Formula  Symmetry  Functional  V/N [A^3/atom]
tetragonal TiNbMnCo  #99  r2SCAN meta-GGA  14
Y2ZnSn  P21/m  r2SCAN meta-GGA  26
tetragonal NpFe4Al8  #139  r2SCAN meta-GGA  15
orthorhombic CsK2Sn2Br7  #44  r2SCAN+rVV10  37